{"formula": "MoCrPt6", "sg": "P4/mmm", "xc": "r2SCAN", "Mo magnetic moment [Bohr magnetons]": 0.85, "Cr magnetic moment [Bohr magnetons]": 3.42}